First-principles data

formula, functional, result
monoclinic AlGa3N4(010) [wurtzite (11-20)]/monoclinic ScAl3N4(010) [wurtzite (11-20)] junction, r2SCAN+rVV10 with HSE06 band edges, valence-band edge of AlGa3N4 above that of ScAl3N4 0.52 eV; conduction-band edge of AlGa3N4 above that of ScAl3N4 -0.79 eV
GaAs/In0.25Ga0.75P on AlAs0.375P0.625(001), HSE06 + spin-orbit coupling, conduction-band edge of In0.25Ga0.75P above that of GaAs 0.202 eV; valence-band edge of GaAs above that of In0.25Ga0.75P 0.570 eV; theoretical bandgap of GaAs 1.410 eV; theoretical bandgap of In0.25Ga0.75P 2.181 eV